[r2SCAN+rVV10] unsupported 8-cation-layer Hf0.5Zr0.5O2 (-111) slab cleaved from the monoclinic P21/c phase, Hf and Zr in alternate planes, with 4 H2O taken up on each face per 44 Å² cell (remark: not checked against measurements; some molecules are loosely bound and turn easily; sensitive to the arrangement of H): average bond length of OH bonded to 2 cations on the surface with the higher vacuum level = 2.18 Å, mean q_Bader of OH bound to 2 cations (face with higher E_vac) = -0.69 e, mean Bader charge of H2O bound to no cations (at the face with the higher vacuum level) = -0.01 e, mean d(cation–H2O) for H2O bonded to 1 cation on the face with higher E_vac = 2.33 Å, mean net charge per H2O from Bader analysis (bound to 1 cation, higher-vacuum-level face) = 0.01 e
[PW6B95-D3(BJ)//ωB97X-D3(BJ)] entrance complex for the Rh(CO)2 + SiCl4 abstraction channel of the gas-phase RhCl(CO)2 + SiCl3 reaction, doublet (remark: not checked against measurements): enthalpy at 298 K with respect to the infinitely separated reactants = -170.5 kJ mol⁻¹
[r²SCAN] amorphous 3:1:1 indium-gallium-zinc oxide, O atom (bonded to 2 In and 1 Ga; 2.78 Å from the defect) at interstitial H (charge +1; as a hydroxyl; nearest metals Zn at 2.4 Å, In at 2.6 Å, Ga at 2.7 Å, In at 3.1 Å and In at 3.1 Å) (remark: such values missed their lab check; a learned potential made the glass): NQCC C_Q for ¹⁷O = 3.58 MHz, EFG asymmetry parameter η = 0.69
[RPBE//PBE0-D3(BJ)] gas-phase reaction RuOF → RuO + F (remark: not checked against measurements; a ground state's spin is unsure; spin-orbit coupling is treated only roughly): ΔH_298K of reaction = 459.6 kJ mol⁻¹